DFT-r2SCAN gives a disordered solid solution of Cu2Cd0.25Mn0.75SnS4 in I-42m a net spin moment of 0.00 μB/atom. DFT-r2SCAN predicts that a disordered solid solution of Gd0.333Y2.667GaO6 in Cmc2_1 has a net spin moment of 0.00 μB/atom. DFT-r2SCAN predicts that a random alloy of Gd0.625Y0.375TaO4 in C2/c has a net spin moment of 0.00 μB/atom. DFT-r2SCAN predicts that a disordered solid solution of Gd0.375Y0.625TaO4 in C2/c has a net spin moment of 0.00 μB/atom. r2SCAN+rVV10 predicts that a disordered solid solution of Mg0.75Mn0.25Te in P6_3mc has a net spin moment of 0.00 μB/atom. r2SCAN+U gives a disordered solid solution of Ni1.25Mg0.75GeO4 in Fd-3m a net spin moment of 0.00 μB/atom. r2SCAN+rVV10 predicts that a disordered solid solution of Ge0.938V0.062S in Pnma has a net spin moment of 0.00 μB/atom and a volume above Vegard's law of -0.1 %. DFT-r2SCAN predicts that a disordered solid solution of Ga0.75Fe0.25N in F-43m has a net spin moment of 0.00 μB/atom. r2SCAN+rVV10 gives a disordered solid solution of Cd0.75Fe0.25Se in P6_3mc a net spin moment of 0.00 μB/atom and a volume above Vegard's law of 0.3 %. DFT-r2SCAN gives a disordered solid solution of Zr0.625Ru0.375O2 in Pbcn a net spin moment of 0.00 μB/atom. r2SCAN+U predicts that a disordered solid solution of ZnV1.5Cr0.5O4 in I4_1/a has a net spin moment of 0.00 μB/atom and a volume above Vegard's law of 0.0 %. DFT-r2SCAN predicts that a random alloy of Gd0.875Y0.125NbO4 in C2/c has a net spin moment of 0.00 μB/atom. DFT-r2SCAN gives a disordered solid solution of Mg0.938Cu0.062O in Fm-3m a net spin moment of 0.00 μB/atom. r2SCAN+U gives a disordered solid solution of V0.5Cr1.5O3 in R-3c a net spin moment of 0.00 μB/atom. DFT-r2SCAN predicts that a disordered solid solution of Gd2Ti0.5Ru1.5O7 in Fd-3m has a net spin moment of 0.00 μB/atom. DFT-r2SCAN predicts that a disordered solid solution of Zr0.75Ru0.25O2 in P2_1/c has a net spin moment of 0.00 μB/atom and a volume above Vegard's law of 1.8 %.